Calculated properties

[r2SCAN] TbIrGa3 (Pnma), (103) surface: work function = 3.7 eV
[RPBE] BPd4 (021) surface (C2/c, #15): work function = 4.6 eV
[r²SCAN+rVV10] Y7In3N2 (I4/mmm), (001) surface: work function = 3.3 eV
[r2SCAN] LaPd (150) surface (Cmcm, #63): work function = 2.7 eV
[r2SCAN] LaO2Y (10-11) surface (R-3m, #166): work function = 2.8 eV
[r2SCAN] CCoHo (101) surface (P4_2/mmc, #131): work function = 3.0 eV
[r2SCAN] In2Te (01-11) surface (P-3m1, #164): work function = 3.7 eV
[RPBE] AuIn (011) surface (Pnma, #62): work function = 4.0 eV
[PBEsol] AlHfZn2 (110) surface (P4/mmm, #123): work function = 4.2 eV
[r²SCAN+rVV10] C2ReY2 (101) surface (Pnma, #62): work function = 3.4 eV
[r2SCAN] Pt5SiY (111) surface (P4/mmm, #123): work function = 4.6 eV
[PBEsol] Al2LaPt2 (103) surface (P4/nmm, #129): work function = 4.0 eV
[r2SCAN] AgSY2 (10-14) surface (R-3m, #166): work function = 3.3 eV
[r2SCAN] HfTiAl (P63/mmc), (11-20) surface: work function = 4.4 eV
[r²SCAN+rVV10] FeRu2Sn (311) surface (Fm-3m, #225): work function = 4.4 eV
[r2SCAN] TiSi2-type Ge2Ti (101) surface: work function = 4.3 eV
[r²SCAN+rVV10] Heusler Ni2ZrGa (Fm-3m), (110) surface, no spin: work function = 3.9 eV
[r2SCAN] Co5GaMn6 (100) surface (Cmmm, #65): work function = 4.4 eV
[r2SCAN] Ga4Nb5 (10-12) surface (P6_3/mcm, #193): work function = 4.0 eV
[r2SCAN] TiCu3 (Pmmn), (001) surface: work function = 4.4 eV
[r2SCAN] PuGa3 (P63/mmc), (0001) surface: work function = 3.3 eV
[r²SCAN+rVV10] Nb (100) surface (Im-3m, #229): work function = 3.7 eV; vs experimental value: work function 4 eV (bcc, single crystal, (100) face)
[r2SCAN] N2NbSm (110) surface (Pnma, #62): work function = 3.1 eV
[r2SCAN] Ca2GdO3 (10-12) surface (P-3m1, #164): work function = 3.1 eV